DFT results

According to Boltzmann equation in r2SCAN+U+rVV10, NaCu(SO₄)F [C2/c] has a mean width of the phonons, as a share of their frequency, in r2SCAN+U with dispersion forces at 300 K of 11.5 %.